## O4SiSn (Cmmm), substitutional nitrogen on the oxygen site (4-fold site), under +3% of biaxial strain in the (010) plane ({110} on the underlying tetragonal axes), 6.25% N
HSE06@PBE results
calculated widest gap near the Fermi level: 2.913 eV
calculated gap between filled and empty levels: 2.913 eV
net spin moment of the cell: 1 μB
largest spin moment on one atom: 0.311 μB

## Al5Ga3Se4Te4, neutral selenium monovacancy (site 2 of 3) in a sheet, 32-atom cell
PBE results
remark: doubtful
electron affinity: 4.22 eV

## beta-Ge3N4(0001) surface, 6.2 Å film
PET-OMat-S+D3(BJ) (machine-learned potential) results
surface energy: 2.18 J/m2

## Al2AsP (R3m), neutral phosphorus antisite on the aluminum site (next to 1 As and 3 P), 28-atom cell, from the pure elements
PET-OMat-S (machine-learned potential) results
formation energy: 2.85 eV

## N2OTi2 (Cmc2_1)
LDA results
remark: doubtful
hole mass (harmonic mean over directions): 1.746 m_e

## Mo2SSeTe2 (P3m1), neutral sulfur antisite on the selenium site (site 1 of 2), 36-atom cell, from the pure elements
rev-vdW-DF2 results
formation energy: -0.39 eV

## AlBNP (I2_12_12_1)
PBEsol results
highest zone-centre vibration of the computed cell: 901.0 cm⁻¹
energy of mixing from AlBN2 and AlBP2 in the P-4m2 structure: 175.6 meV/atom

## HfZrCN (R3m)
PBE results
density of states within about 0.2 eV of the Fermi level: 0.236 states/eV per atom
mean Fermi velocity: 8.655 10⁵ m/s